First-principles data

- nickelous carbonate (Pna21): r2SCAN+U effective electron mass in the c direction 12 mₑ, electron effective mass along the a axis 36 mₑ
- antipovite (Cu5O10P2): r²SCAN effective electron mass along a direction 7° from [010] 6.7 mₑ, effective electron mass at 8° to the a* axis 11 mₑ
- C12H15NO5 (P21): r2SCAN+rVV10 b-axis electron effective mass 4.1 mₑ, electron effective mass along the a axis 49 mₑ
- C7H10BrNO4S (P-1): r2SCAN+rVV10 effective electron mass at 12° to the b* axis 2.4 mₑ, electron effective mass at 8° from the a axis 3.1 mₑ
- PuHBrCl (R3m): r2SCAN+rVV10 ab-plane effective electron mass 37 mₑ
- C11H15ClN4 (P21): r2SCAN+rVV10 electron effective mass along the a axis 1.6 mₑ
- CsLi2BaBr5 (P4/mmm): r2SCAN+rVV10 ab-plane effective electron mass 0.69 mₑ, effective electron mass in the c direction 0.75 mₑ
- HfMnSr2O6 (P4/mmm): r2SCAN+U ab-plane effective electron mass 0.28 mₑ
- Fr3MnH5 (I4/mcm): r2SCAN+rVV10 ab-plane effective electron mass 3.6 mₑ, effective electron mass in the c direction 4.1 mₑ
- trirutile cobalt(II) antimonate: r2SCAN+U ab-plane effective electron mass 0.30 mₑ, effective electron mass in the c direction 0.26 mₑ
- SrRuO4Cl (P-1): r²SCAN electron effective mass at 3° from the a axis 3.4 mₑ, effective mass of electrons at an angle of 16° to [01−1] 8.9 mₑ, effective mass of electrons at an angle of 22° to [011] 28 mₑ
- Sr3Be2O5 (P21/c): r²SCAN effective mass of electrons at an angle of 19° to [10−1] 0.33 mₑ, effective mass of electrons at an angle of 21° to [101] 0.53 mₑ, b-axis electron effective mass 0.58 mₑ
- SrSiN2 (P21/c): r²SCAN effective electron mass at 2° to the a* axis 0.34 mₑ, electron effective mass m_e* at 2° from c 0.55 mₑ, b-axis electron effective mass 0.59 mₑ
- InZnLiF6 (P42nm): r²SCAN ab-plane effective electron mass 0.57 mₑ, effective electron mass in the c direction 0.54 mₑ
- KBiCu2F8 (I422): r²SCAN ab-plane effective electron mass 9.6 mₑ
- NpFrTe2 (P63/mmc): r2SCAN+rVV10 ab-plane effective electron mass 0.38 mₑ, effective electron mass in the c direction 0.64 mₑ